Simulation summary

| compound | space group | system | method | remark | E_surf [J m-2] |
|---|---|---|---|---|---|
| cubic AlLiMoOs | F-43m | (110) surface plane, 4.3 Å slab | MS-PBEl | doubtful: it includes the strain energy of another functional's geometry | 2.27 |
| tetragonal Al3Zn | P4/mmm | (110) surface plane, 6.0 Å slab | HISS | doubtful: it includes the strain energy of another functional's geometry | 1.09 |
| monoclinic Au5Ta | C2/m | (100) surface plane, 17.9 Å slab | LDA | doubtful: it includes the strain energy of another functional's geometry | 1.49 |
| cubic Cl6Cs2Mn | Fm-3m | (110) surface plane, 7.2 Å slab | GGA-PBEsol | - | 0.11 |
| triclinic Mo13V2 | P-1 | (100) surface plane, 10.2 Å slab | r²SCAN | - | 3.36 |
| tetragonal FeTaZr2 | P4mm | (110) surface plane, 10.9 Å slab | HSE | doubtful: it includes the strain energy of another functional's geometry | 1.76 |
| hexagonal In3Ir2Mg3Pd | P-62m | (10-10) surface plane, 19.9 Å slab | r2SCAN-L | doubtful: it includes the strain energy of another functional's geometry | 1.18 |
| Sr2Au2PAs | P-6m2 | (11-20) surface, 6.6 Å film | optB88-vdW | doubtful: it includes the strain energy of another functional's geometry | 0.95 |
| rhombohedral B2Ga2InSb5 | R3m | (11-20) surface plane, 4.1 Å slab | LDA | doubtful: it includes the strain energy of another functional's geometry | 0.48 |
| orthorhombic magnesium orthosilicate | Fddd | (001) surface plane, 5.4 Å slab | GGA-PBEsol | - | 1.09 |
| Rh3Sn | I4/mmm | (100) surface, 4.0 Å film | r²SCAN | - | 1.89 |
| tetragonal GeVY | P4/nmm | (100) surface plane, 5.8 Å slab | GGA-PBEsol | - | 1.79 |
| hexagonal Au6Ba2Ge3 | P-62m | (10-10) surface plane, 20.5 Å slab | PET-OMAD-S (machine-learned potential) | - | 0.56 |
| tetragonal Al2WZn | I-4m2 | (100) surface plane, 9.2 Å slab | SCAN+rVV10 | doubtful: it includes the strain energy of another functional's geometry | 2.66 |
| tetragonal CrRh4 | I4/m | (110) surface plane, 8.4 Å slab | GGA-PBEsol | - | 3.07 |
| tetragonal PbTe3 | P4/nmm | (100) surface plane, 13.4 Å slab | rev-vdW-DF2 | doubtful: it includes the strain energy of another functional's geometry | 0.33 |
| tetragonal AuCuIn | I4mm | (100) surface plane, 8.5 Å slab | BLYP | doubtful: it includes the strain energy of another functional's geometry | 0.34 |
| orthorhombic LaSi3Sr | Cmcm | (100) surface plane, 9.0 Å slab | PET-MAD-S 1.6 (machine-learned potential) | - | 1.11 |
| rhombohedral LiLuTe2 | R-3m | (11-20) surface plane, 6.3 Å slab | GGA-PBEsol | - | 0.77 |
| Ta3Au | P4/mmm | (110) surface, 9.5 Å film | EAM (force field) | - | 1.61 |
| rhombohedral barium stannate | R-3 | (11-20) surface plane, 11.4 Å slab | SevenNet-l3i5+D3(BJ) (machine-learned potential) | - | 0.81 |
| rhombohedral Hg3MgTe5Zn | R3m | (11-20) surface plane, 6.8 Å slab | r²SCAN | - | 0.23 |
| PdNi2 | P-3m1 | (10-10) surface, 4.5 Å film | PET-OMat-S (machine-learned potential) | - | 1.78 |
| orthorhombic Sb4Se3Te3 | Immm | (010) surface plane, 6.0 Å slab | SevenNet-l3i5 (machine-learned potential) | - | 0.09 |